First-principles data

| formula | space group | system | theory | remark | result | lab value |
|---|---|---|---|---|---|---|
| ZnCdTe2 | P-4m2 | - | HSE06@PBE | - | calculated bandgap energy 1.75 eV | - |
| Ni3Al4 | C2/m | (001) surface, 12.4 Å film | r2SCAN meta-GGA | - | D(E) averaged from about 0.2 eV below to about 0.2 eV above EF 0.499 states/eV per atom | - |
| Na3Cl2Br(1 1 0) surface | I4/mmm | thickness t = 5.7 Å | DFT-LDA | doubtful: it includes the strain energy of another functional's geometry | γ_surf 0.26 J m-2 | - |
| WS2 (tungsten disulfide) | P63/mmc | nanosheet, 3 ML | DFT (PBEsol) | - | calculated smallest valence-to-conduction band gap at the same k-point 1.844 eV | bulk WS2 (P63/mmc): smallest direct gap = 1.98 eV (300 K, A exciton transition energy, exciton binding not added) |
| PdFe | R-3m | substitutional Mn impurity at the Fe site, x_Mn = 25% | WC | - | D(E) averaged from about 0.4 eV below to about 0.4 eV above EF 1.008 states/eV per atom; electron spin polarization in an energy window around EF -61.16 %; M_tot per cell 13.64 μ_B; largest on-site spin moment 3.624 μ_B | - |
| TaWSe4 | - | nanosheet | DFT (PBE) | - | lattice parameter a 3.407 angstrom; length of lattice vector b 5.901 angstrom; thickness between the outermost atoms 3.396 angstrom | - |
| HfTa2C3 | Immm | - | PET-OMat-S (machine-learned potential) | - | aggregate shear-wave velocity VS 3.716 km/s; θD^el 541.3 K | - |
| B1 lead selenide(1 1 0) surface | - | thickness t = 4.4 Å | rVV10 | - | EA 3.48 eV | PbSe (Fm-3m): electron affinity = 4.2 eV |
| Mg2CdHgTe4 | Pm | neutral antisite Te on the Hg sublattice, 32 atoms per supercell, pure elements as reference | r2SCAN meta-GGA | - | E_form 1.85 eV | - |
| tetragonal silver gallium sulfide | - | neutral Ag-site vacancy, 32 atoms per supercell, pure elements as reference | DFT (PBEsol) | - | E_form 1.00 eV | - |
| clinopyroxene magnesium metagermanate(0 0 1) surface | - | thickness t = 10.3 Å | DFT (PBEsol) | - | EA 4.65 eV | - |
| B2 potassium chloride(1 1 0) surface | Pm-3m | thickness t = 16.3 Å | PET-OMat-S (machine-learned potential) | - | γ_surf 0.18 J m-2 | KCl (Fm-3m): mean surface energy = 0.11 J/m² (298 K) |
| NiZnS4 | P21/c | - | PET-OMat-S (machine-learned potential) | - | volume per atom 16.5 Å³/atom | - |
| Cs3TeF | Pm-3m | neutral Te-site vacancy, 35 atoms per supercell, pure elements as reference | PBE+D3(BJ) | - | E_form 4.02 eV | - |
| ramsdellite MnO2 | Pnma | (001) surface, 7.0 Å film | PET-OMat-S (machine-learned potential) | not the ground state | γ_surf 0.66 J m-2 | - |
| Ru2GaP(1 0 0) surface | P21 | thickness t = 4.8 Å | HSE06 hybrid DFT | doubtful: the step to a band edge, which was taken from another method's bands, may not hold here | IP 4.69 eV | - |